Simulation summary

PBEsol on r2SCAN+rVV10 geometries gives the short-circuited Mo(110)/Pca2_1-Hf$_{0.5}$Zr$_{0.5}$O$_2$(001)/Mo(110) heterostructure (8 cation planes thick, ordered alloy, bcc Mo strained to fit the film, abrupt single-domain model, polarization counted from cubic fluorite, with 1 O removed for each outermost cation at its top interface) (remark: not checked against measurements) a difference in average electron barrier height of the two interfaces (polarization up minus down) of -0.45 eV and an energy per unit area for upward polarization relative to downward of 0.25 J m-2. RPBE on r2SCAN+rVV10 geometries gives tetragonal-phase (P4mm) PbTiO$_3$(001) with SrO-terminated SrRuO$_3$(001) top and bottom contacts shorted together (17 cation planes thick, ending in TiO2, cubic perovskite SrRuO3 strained to fit the film, abrupt single-domain model, with Sn in place of all the outermost cations at its top interface) (remark: not checked against measurements; sensitive to spin; a band edge is near the Fermi level in r2SCAN+rVV10, so carriers may spill into the film; carriers spilled into the film in r2SCAN+rVV10, so barriers and fields reflect a pinned band edge, not the interface) a difference in average electron barrier height of the two interfaces (polarization up minus down) of 0.05 eV. TASK on r2SCAN+rVV10 geometries gives a shorted capacitor of wurtzite Al0.67Sc0.33N (0001) on Pt(111) and under Ti-ended TiN(111) (8 cation planes thick, ordered alloy with zigzag chains of the rarer cation, fcc Pt and rock-salt TiN strained to fit the film, abrupt single-domain model) (remark: not checked against measurements; the top electrode is strained by up to 5.6%) a difference in average electron barrier height of the two interfaces (polarization up minus down) of 0.40 eV. r2SCAN+rVV10 gives the Al(111)/w-Al$_{0.67}$Sc$_{0.33}$N(0001)/Al(111) capacitor in short circuit (8 cation planes thick, ordered alloy with zigzag chains of the rarer cation, fcc Al strained to fit the film, abrupt single-domain model, with 1/3 F added for each outermost cation at its top interface) (remark: not checked against measurements; an electrode reconstructed) a difference in average electron barrier height of the two interfaces (polarization up minus down) of -0.63 eV, an energy per unit area for upward polarization relative to downward of -0.17 J m-2 and a top-electrode voltage at which both polarization states are equally stable (to first order) of 0.08 V. RPBE on r2SCAN+rVV10 geometries gives a short-circuited TiN(111)/Hf$_{0.5}$Zr$_{0.5}$O$_2$(001)/TiN(111) capacitor with a polar Pca2_1 film and Ti-terminated electrodes (8 cation planes thick, ordered alloy, rock-salt TiN strained to fit the film, abrupt single-domain model, polarization counted from cubic fluorite, with 1/2 O added for each outermost cation at its top interface) (remark: not checked against measurements) a difference in average electron barrier height of the two interfaces (polarization up minus down) of 0.06 eV and an energy per unit area for upward polarization relative to downward of 0.09 J m-2. LDA on r2SCAN+rVV10 geometries gives a shorted capacitor of polar (Pca21) Hf0.5Zr0.5O2 (001) between W(110) electrodes (8 cation planes thick, ordered alloy, bcc W strained to fit the film, abrupt single-domain model, polarization counted from cubic fluorite, with 1/2 F added for each outermost cation at its top interface) (remark: not checked against measurements) a difference in average electron barrier height of the two interfaces (polarization up minus down) of 0.14 eV and an energy per unit area for upward polarization relative to downward of -0.18 J m-2. LDA on r2SCAN+rVV10 geometries predicts that FE BaTiO$_3$ (tetragonal, P4mm, (001) orientation) between the Co-terminated faces of two CoAl(001) electrodes shorted together (16 cation planes thick, ending in TiO2 below and BaO above, CsCl-type CoAl strained to fit the film, abrupt single-domain model) (remark: not checked against measurements; carriers spilled into the film in r2SCAN+rVV10, so barriers and fields reflect a pinned band edge, not the interface; sensitive to spin) has a difference in average electron barrier height of the two interfaces (polarization up minus down) of 0.00 eV. RPBE on r2SCAN+rVV10 geometries gives tetragonal-phase (P4mm) BaTiO$_3$(001) with SrO-terminated SrRuO$_3$(001) top and bottom contacts shorted together (17 cation planes thick, ending in TiO2, cubic perovskite SrRuO3 strained to fit the film, abrupt single-domain model, with Hf in place of all the outermost cations at its top interface) (remark: not checked against measurements; a band edge may be pinned at the Fermi level) a difference in average electron barrier height of the two interfaces (polarization up minus down) of 0.06 eV. LDA on r2SCAN+rVV10 geometries predicts that the Pt(111)/w-Al$_{0.67}$Sc$_{0.33}$N(0001)/Pt(111) capacitor in short circuit (8 cation planes thick, ordered alloy with zigzag chains of the rarer cation, fcc Pt strained to fit the film, abrupt single-domain model, with 1/3 H added for each outermost cation at its top interface) (remark: not checked against measurements) has a difference in average electron barrier height of the two interfaces (polarization up minus down) of -0.09 eV and an energy per unit area for upward polarization relative to downward of 0.14 J m-2. TASK on r2SCAN+rVV10 geometries gives a shorted capacitor of polar (Pca21) Hf0.5Zr0.5O2 (111) between Ru(0001) electrodes (6 cation planes thick, ordered alloy, hcp Ru strained to fit the film, abrupt single-domain model, polarization counted from cubic fluorite, with 1/2 O removed and 1/2 N added for each outermost cation at its top interface) (remark: not checked against measurements) a difference in average electron barrier height of the two interfaces (polarization up minus down) of -0.17 eV. r2SCAN+rVV10 gives the short-circuited Pt/PbTiO$_3$/Pt heterostructure (tetragonal P4mm film, all layers (001)-oriented) (17 cation planes thick, ending in PbO, fcc Pt strained to fit the film, single domain, with Ba in place of all the outermost cations at its top interface) (remark: not checked against measurements; carriers spilled into the film in r2SCAN+rVV10, so barriers and fields reflect a pinned band edge, not the interface; an interface reacted) a difference in average electron barrier height of the two interfaces (polarization up minus down) of -0.70 eV and a top-electrode voltage at which both polarization states are equally stable (to first order) of -0.03 V. PBEsol on r2SCAN+rVV10 geometries gives FE BaTiO$_3$ (tetragonal, P4mm, (001) orientation) between the Ir-terminated faces of two IrAl(001) electrodes shorted together (16 cation planes thick, ending in TiO2 below and BaO above, CsCl-type IrAl strained to fit the film, abrupt single-domain model) (remark: not checked against measurements; the electrode is strained by up to 6.2%; a band edge may be pinned at the Fermi level; carriers spilled into the film in r2SCAN+rVV10, so barriers and fields reflect a pinned band edge, not the interface) a difference in average electron barrier height of the two interfaces (polarization up minus down) of 0.62 eV. LDA on r2SCAN+rVV10 geometries gives FE PbTiO$_3$ (tetragonal, P4mm, (001) orientation) between the Rh-terminated faces of two RhAl(001) electrodes shorted together (16 cation planes thick, ending in TiO2 below and PbO above, CsCl-type RhAl strained to fit the film, abrupt single-domain model) (remark: not checked against measurements; the electrode is strained by up to 7.8%; carriers spilled into the film in r2SCAN+rVV10, so barriers and fields reflect a pinned band edge, not the interface) a difference in average electron barrier height of the two interfaces (polarization up minus down) of 0.46 eV. RPBE on r2SCAN+rVV10 geometries predicts that (0001)-oriented wurtzite Al$_{0.67}$Sc$_{0.33}$N between short-circuited titanium-terminated TiN(111) electrodes (8 cation planes thick, ordered alloy with zigzag chains of the rarer cation, rock-salt TiN strained to fit the film, single domain, with 1/3 N added for each outermost cation at its top interface) (remark: not checked against measurements; the electrode is strained by up to 5.6%; an interface reacted; carriers spilled into the film in r2SCAN+rVV10, so barriers and fields reflect a pinned band edge, not the interface) has a difference in average electron barrier height of the two interfaces (polarization up minus down) of 0.37 eV. LDA on r2SCAN+rVV10 geometries gives a shorted capacitor of tetragonal (P4mm) BaTiO3 (001) between Ru-ended RuAl(001) electrodes (16 cation planes thick, ending in TiO2 below and BaO above, CsCl-type RuAl strained to fit the film, abrupt single-domain model) (remark: not checked against measurements; the electrode is strained by up to 5.9%; carriers spilled into the film in r2SCAN+rVV10, so barriers and fields reflect a pinned band edge, not the interface) a difference in average electron barrier height of the two interfaces (polarization up minus down) of 0.24 eV. PBEsol on r2SCAN+rVV10 geometries gives a shorted capacitor of tetragonal (P4mm) PbTiO3 (001) between V(001) electrodes (16 cation planes thick, ending in TiO2 below and PbO above, bcc V strained to fit the film, abrupt single-domain model) (remark: not checked against measurements; the electrode is strained by up to 7.9%; carriers spilled into the film in r2SCAN+rVV10, so barriers and fields reflect a pinned band edge, not the interface; sensitive to the k-mesh) a difference in average electron barrier height of the two interfaces (polarization up minus down) of 0.14 eV. PBEsol on r2SCAN+rVV10 geometries gives the Mo(110)/w-Al$_{0.67}$Sc$_{0.33}$N(0001)/Mo(110) capacitor in short circuit (8 cation planes thick, ordered alloy with zigzag chains of the rarer cation, bcc Mo strained to fit the film, abrupt single-domain model, with 1 N added for each outermost cation at its top interface) (remark: not checked against measurements; an electrode reconstructed) a difference in average electron barrier height of the two interfaces (polarization up minus down) of -0.10 eV and an energy per unit area for upward polarization relative to downward of -1.82 J m-2. TASK on r2SCAN+rVV10 geometries predicts that ferroelectric orthorhombic (Pca2_1) Hf$_{0.5}$Zr$_{0.5}$O$_2$(001) sandwiched between short-circuited Si-terminated CoSi$_2$(001) electrodes (8 cation planes thick, ordered alloy, fluorite-type CoSi2 strained to fit the film, abrupt single-domain model, polarization counted from cubic fluorite, with 1 O removed for each outermost cation at its top interface) (remark: not checked against measurements; the electrode is strained by up to 5.1%) has a difference in average electron barrier height of the two interfaces (polarization up minus down) of -0.87 eV. LDA on r2SCAN+rVV10 geometries gives a shorted capacitor of polar (Pca21) Hf0.5Zr0.5O2 (001) on W(110) and under Mo(110) (8 cation planes thick, ordered alloy, bcc W and bcc Mo strained to fit the film, abrupt single-domain model, polarization counted from cubic fluorite) (remark: not checked against measurements; sensitive to the k-mesh) a difference in average electron barrier height of the two interfaces (polarization up minus down) of -0.26 eV.